Calculated properties

Au5Ag4Sb (P3m1) by PBEsol => formation energy from the elements 0.1 eV per atom
Cu4Se3 (I41/amd) by LAK (remark: doubtful: it includes the strain energy of another functional's geometry) => formation energy from the elements -0.1 eV per atom
yttrium cobalt ruthenium germanide YCoRuGe2 (I-4m2, #119) by AM05 => formation energy from the elements -0.7 eV per atom
Cr-Ir compound CrIr2 (I4/mmm, #139) by SevenNet-0 (machine-learned potential) => formation energy from the elements -0.3 eV per atom
YbCs2BrCl3 (Cmmm, #65) by PBEsol => formation energy from the elements -2.3 eV per atom
Pd-Ag-Zn-Cd compound PdAgZnCd (F-43m, #216) by HSE06 => formation energy from the elements -0.3 eV per atom
InGaN2 (P-3m1) by HSE06 (remark: doubtful: it includes the strain energy of another functional's geometry) => formation energy from the elements 0.0 eV per atom
C6H4ClP3 (P-1, #2) by LDA (remark: doubtful: it includes the strain energy of another functional's geometry) => formation energy from the elements 0.2 eV per atom
GaAl4BP6 (Cm) by LDA (remark: doubtful: it includes the strain energy of another functional's geometry) => formation energy from the elements -0.4 eV per atom
AgSbO2 (R-3m, #166) by SevenNet-l3i5 (machine-learned potential) => formation energy from the elements -0.3 eV per atom
ordered ZnS0.25Se0.75 (Pc, #7) by r²SCAN => formation energy from the elements -0.9 eV per atom
Ag-Al compound Ag5Al4 (I4/mmm, #139) by SCAN+rVV10 (remark: doubtful: it includes the strain energy of another functional's geometry) => formation energy from the elements -0.1 eV per atom